Computed values

monoclinic P21/c Hf0.5Zr0.5O2 with 6.25% cation-site Y doping and 1.56% of O sites vacant for charge compensation, cell and ions relaxed to zero stress, single Hf15Zr15Y2O63 SQS cell | r2SCAN+rVV10 | mean Z* of Y: 3.91 e | mean Z* of Hf: 5.13 e | mean Z* of Zr: 5.22 e | mean Z* of O: -2.59 e
polar orthorhombic (Pca21) ZrO2 with Y on 12.5% of the cation sites and Mo on 6.25% of the cation sites, stress-free, one quasi-random Zr26Y4Mo2O64 cell | r2SCAN+rVV10 | mean Z* of Y: 4.07 e | mean Z* of Zr: 5.39 e | mean Z* of Mo: 6.21 e | mean Z* of O: -2.64 e
tetragonal (P42/nmc) Hf0.5Zr0.5O2 with Y on 6.25% of the cation sites and compensating vacancies on 1.56% of the O sites, clamped to the polar phase's (111) plane at -3% biaxial strain, in its own lowest orientation, one quasi-random Hf15Zr15Y2O63 cell | r2SCAN+rVV10 (remark: the tetragonal cell is distorted, and is tetragonal only on average) | mean Z* of Y: 3.93 e | mean Z* of Hf: 5.09 e | mean Z* of Zr: 5.22 e | mean Z* of O: -2.58 e
yttrium- and fluorine-doped tetragonal ZrO2 (space group P42/nmc) with Y on 3.12% of the cation sites and F on 1.56% of the anion sites, cell and ions relaxed to zero stress, single Zr31YO63F SQS cell | r2SCAN+rVV10 | mean Z* of Y: 4.02 e | mean Z* of Zr: 5.43 e | mean Z* of O: -2.71 e | mean Z* of F: -1.63 e